First-principles data

clean rutile GeO$_2$(110) surface, recoil ejection of Ge from the surface, Ge knocked outward at 0° to the surface normal, starting 1.09 Å below the highest atom, 6 Ge-O bonds to the substrate, 1.07 nm² supercell at 0 K by r2SCAN molecular dynamics (remark: not checked against measurements; may be off, as the trajectory didn't conserve energy well; it passes close to another atom; from the kinematics of one elastic head-on hit from behind, so not a sputtering threshold) => minimum He ion energy needed to transfer the threshold recoil energy 45.3 eV, minimum Ne ion energy needed to transfer the threshold recoil energy 13.2 eV, minimum Ar ion energy needed to transfer the threshold recoil energy 9.79 eV, minimum Kr ion energy needed to transfer the threshold recoil energy 9.01 eV, minimum Xe ion energy needed to transfer the threshold recoil energy 9.78 eV, lowest primary electron energy able to impart the threshold recoil 240 keV
BaF$_2$ surface with (111) orientation, reaction Ba* + pyridine(g) → Ba(py)* (py = pyridine) at a top Ba atom (originally bonded to 7 F), A = 1.48 nm² per surface cell by r2SCAN+rVV10 (remark: not checked against measurements) => reaction energy of the ligand's uptake -0.56 eV
CdF$_2$ surface with (111) orientation, reaction Cd* + 2 F* + 2 Zn(C2H5)2(g) → Cd vacancy + Cd(C2H5)2(g) + 2 ZnF(C2H5)(g) at a top Cd atom (originally bonded to 7 F), A = 1.50 nm² per surface cell by RPBE//r2SCAN+rVV10 (remark: r2SCAN+rVV10 missed its lab check on which materials etch) => overall reaction energy per atom removed 1.55 eV
the gas-phase dissociation NiF(iPr-amd) → NiF + iPr-amd, iPr-amd: N,N'-diisopropylacetamidinato by r2SCAN-D4//ωB97X-D3(BJ) (remark: not checked against measurements; an electronic state is unsure) => ΔE$_{diss}$(0 K) 4.12 eV
zircon (ZrSiO$_4$), Na replacing Si by DFT (r2SCAN) (remark: this charge state isn't settled) => shortest Na–O separation, defect charge +3 2.17 angstrom, Δr(Na) from the lattice site, q = +3 1.72 angstrom, shortest Na–O separation, defect charge +2 2.02 angstrom, Δr(Na) from the lattice site, q = +2 1.76 angstrom, shortest Na–O separation, defect charge +1 2.00 angstrom, Δr(Na) from the lattice site, q = +1 1.64 angstrom
Bi on Ti's site in amorphous Ru50Ti50, mean over sites by DFT (r2SCAN) (remark: this method missed its lab check; a learned potential made the glass; only 1 site gave a value; sites were chosen for an easy hop of the host's atom) => vacancy-assisted diffusion activation energy measured from the Ti self-diffusion value (difference of migration barriers, less the binding to the vacancy) -1.09 eV
non-crystalline In-Ga oxide of metal composition In:Ga = 2:1, In atom (bonded to 5 O; to 6 O without the defect; 3.33 Å from the defect) at an O vacancy (charge +2; the missing O was bonded to 3 In; nearest metals In at 1.8 Å, In at 2.1 Å, In at 2.5 Å, In at 3.3 Å and Ga at 3.3 Å) by HSE06 on r2SCAN geometries (remark: such values missed their lab check, which had only other elements; a learned potential made the glass; includes a lasting rearrangement of the glass) => ¹¹⁵In C_Q -187 MHz
N$_2$H$_4$* dissociation to 2 NH$_2$* on Mo(110) pre-covered with 6.2 I atoms/nm², lateral cell area: 1.12 nm² by optB88-vdW//rev-vdW-DF2 (remark: the same calculation in rev-vdW-DF2 missed its lab check on clean surfaces' barriers; only an estimate, as no saddle converged) => E$_{TS}$ − E$_{IS}$, with the adsorbed reactant as initial state 0.67 eV, E$_{TS}$ − E(separately adsorbed products) 3.17 eV, transition-state energy relative to that on the clean surface, both referenced to the gas phase 0.99 eV
non-crystalline In-Ga oxide of metal composition In:Ga = 1:5, O atom (bonded to 3 Ga; 3.54 Å from the defect) at an O vacancy (charge +2; the missing O was bonded to 4 Ga; nearest metals Ga at 2.2 Å, Ga at 2.3 Å, Ga at 3.1 Å, Ga at 3.1 Å and Ga at 3.1 Å) by DFT (r2SCAN) (remark: not checked against measurements; a learned potential made the glass; includes a lasting rearrangement of the glass; without the cell's charged background, about 0.2 eV higher per unit of positive charge; with the core hole its sign may differ) => initial-state O 1s binding energy relative to the average for oxygen in the defect-free film 0.12 eV, O 1s binding energy shift in the initial-state approximation, relative to the same atom without the defect -0.44 eV
4H-SiC (P63mc), Mg on Si's site next to Mg on Si's site, on the hexagonal site of Si and the quasi-cubic site of Si, net spin 3 μB at charge -1 and 2 μB at charge -2, in a metastable form at charge -2 by DFT (r2SCAN) (remark: the spin is unsure; the pair isn't bound at some charges) => ΔQ in the one-dimensional configuration coordinate diagram (-1/-2) 0.71 amu^½ Å, maximum displacement of any atom between the q = -1 and q = -2 geometries 0.07 angstrom
Al(CH3CH(CH2)CH3)3 adsorbed on Al/Ni-terminated NiAl(110) precovered with 1.8 dmap per nm², 1.64 nm² cell, dmap: 1-dimethylamino-2-propoxide by r2SCAN+rVV10//rev-vdW-DF2 (remark: the same calculation in rev-vdW-DF2 missed its lab check on clean surfaces) => adsorption energy ΔE$_{ads}$ (exothermic negative) -0.73 eV
fluorinated wurtzite-phase ZnO(10-10) carrying 11.9 F/nm², F atom (bonded to 2 Zn of the surface) of reacted MoF6 (split into F5MoO (with O from the slab, on Zn) and F (on Zn)), adsorption density 0.75 nm⁻² by r2SCAN ΔSCF on r2SCAN+rVV10 geometries (remark: its lab check passed, but had no case like this; the surface is metastable, as it has a lower form; other products may be lower) => F 1s binding energy (referenced to the vacuum level of the adsorbate-free surface, calibrated to one measured line) 691.90 eV
ZB gallium monoarsenide, H interstitial neighboring S replacing As, charge +1, spin 1/2, about C3v symmetry, nucleus: S with 1 H at 1.60 Å and 3 Ga at 2.45 Å, part of the defect and with the most spin by PBEsol on HSE06 geometries (remark: this charge is never the stable one) => e²Qq/h of ³³S -3.38 MHz, Voronoi spin population of the atom 0.279 electrons
anatase titanium(IV) oxide, Fe replacing Ti, net spin moment: 3 μB for charge +1, 4 μB for charge 0 by HISS (remark: the same atoms are lower as another defect; the host itself traps this carrier about as well; this method missed its lab check) => E(+/0) - E$_{VBM}$ 1.02 eV, E$_{CBM}$ - E(+/0) 3.44 eV
Ru(0001) with a 0.25 ML p(2×2) O overlayer in hcp hollow sites, reaction TiCl4 → TiCl3* + Cl* (dissociative adsorption), lateral cell area of 1.01 nm² by RPBE//r2SCAN+rVV10 (remark: r2SCAN+rVV10 missed its lab check on barriers; the product has a lower form; the saddle may be that of another motion) => reverse activation energy 0.04 eV
arsenic dangling bond with two Ga and one In back-bond neighbors near the interface between Al$_2$O$_3$ and In$_{0.5}$Ga$_{0.5}$As(110), 1.1 Å into the In0.5Ga0.5As from interface 2, the lower (110) face of In0.5Ga0.5As against Al2O3, total charge 0, reaction: As-H → bare As + H in a nearby bond by HISS (remark: one path at one site in one model; the bonds that change differ from those named; not checked against measurements) => forward energy barrier 1.04 eV